DFT results

Task: estimate the DFT-PBEsol result for monoclinic intermetallic IrPt$_{5}$ in C2/m.
Answer: density of states N(E) averaged over approximately E$_{F}$ ± 0.2 eV 1.595 states/eV per atom